Calculated properties

clean monoclinic HfO<sub>2</sub>(001) surface, surface Hf atom (bonded to 4 O, and to 2 O of the adsorbate; 0.8 Å below the adsorbate-free surface's top heavy atom) beside intact adsorbed Mo(CO)6, coverage 0.95 per nm²
functional: r2SCAN ΔSCF on r2SCAN+rVV10 geometries
remark: its lab check passed, but had no case like this; the surface is metastable, as it has a lower form; a bond of the surface opens; less sure for a transition metal in a compound
initial-state part of the Hf 4f7/2 shift (relative to the substrate's own line): 0.14 eV